Q: What does DFT (r2SCAN) give for a (110) film of Mg4Ag5Zn (about 9 Å thick)?
A: The work function is 4.13 eV.